DFT results

Ca₂Zn₂SiGe (P6̄m2), neutral v_{Ge}, simulation box of 24 atoms | HISS | density of states N(E) averaged over approximately EF ± 0.4 eV: 0.258 states/eV per atom